r2SCAN predicts that a (100) film of Ba2MgAsSb (about 10 Å thick (on the ordered crystal's own axes)) has an ionization energy of 3.54 eV.